First-principles data

1. Al3PAs2 in Imm2, +1% uniaxial strain along [100]: SCAN calculated electronic band gap 1.8 eV
2. Sb<sub>2</sub>S<sub>5</sub> in C2/m: GGA-PBEsol ρ 4.198 g/cm3, ⟨d<sub>NN</sub>⟩ 2.425 Å, unit cell dimension a 10.90 Å, b 5.306 Å, c lattice constant 6.210 Å, β (conventional cell) 117.2 deg [measured: Sb2S5 (amorphous): density = 4.12 g/cm³]
3. ordered Sn<sub>0.2</sub>Si<sub>0.8</sub>C in R3m: PET-OMat-S (machine-learned potential) E<sub>f</sub> 0.1 eV/atom
4. GeIn<sub>2</sub>S<sub>2</sub>Te<sub>2</sub> in Imm2, with the lattice vectors of GeBi<sub>2</sub>S<sub>2</sub>Te<sub>2</sub>: GGA-PBE calculated electronic band gap 0.0 eV
5. delafossite ScAgO<sub>2</sub> in R-3m: r²SCAN directional harmonic mean hole mass ⟨1/m<sub>h</sub>*⟩⁻¹ 0.719 m_0
6. ZnSn2PbO4 in I4mm: SevenNet-l3i5 (machine-learned potential) bulk modulus 36 GPa
7. SrHfNi2Sb2 in R3m: SevenNet-0 (machine-learned potential) cell volume per atom 23 A^3/atom
8. Si-I: GFN1-xTB (tight binding) Hill-averaged shear modulus G<sub>H</sub> 47.02 GPa, VRH-averaged elastic modulus E 118.9 GPa, elastic stiffness constant C<sub>11</sub> 129.3 GPa, elastic stiffness constant C<sub>12</sub> 61.37 GPa, elastic stiffness constant C<sub>44</sub> 58.44 GPa, ν (Hill average) 0.264 [measured: shear modulus = 65 GPa, Young's modulus = 162 GPa, C11 = 167.4 GPa (single crystal, 298 K), C12 = 65 GPa (cubic, single crystal), C44 = 79.6 GPa (diamond, single crystal, pure), Poisson's ratio = 0.27 (diamond, single crystal, 300 K)]
9. ordered CdSe<sub>0.5</sub>Te<sub>0.5</sub> in P3m1, +3% biaxial (0001) strain at constant perpendicular cell length: HSE calculated electronic band gap 1.0 eV
10. rhombohedral LaFeO<sub>3</sub> in R-3c, ↑↓↑↓ spin stacking of (0001) planes: WC (remark: doubtful: it includes the strain energy of another functional's geometry) total energy with respect to the ferromagnetically initialised solution 41.89 meV per Fe atom
11. RhTe in F-43m: PET-OMAD-S (machine-learned potential) bulk modulus 103 GPa
12. HfVSSe3 in P3m1, +1% uniaxial strain along [1-100]: PBE+D3(BJ) cell volume per atom 21 A^3/atom
13. Y<sub>5</sub>Pb<sub>3</sub> in P6<sub>3</sub>/mcm, (10-10)-plane biaxial strain: +3%: DFT-LDA calculated electronic band gap 0.0 eV
14. GeSi<sub>2</sub>C<sub>3</sub> in P6<sub>3</sub>mc, (11-20)-plane biaxial strain: -0.8%: GFN1-xTB (tight binding) cell volume per atom 11 A^3/atom
15. osbornite (TiN), +1.5% biaxial (001) strain at constant perpendicular cell length: AM05 calculated electronic band gap 0.0 eV [measured: unstrained TiN (rock-salt (B1), Fm-3m): band gap = 0 eV (a metal, no gap)]
16. ordered Sn<sub>0.25</sub>Ge<sub>0.375</sub>Si<sub>0.375</sub> in P3m1: RPBE E<sub>f</sub> 0.1 eV/atom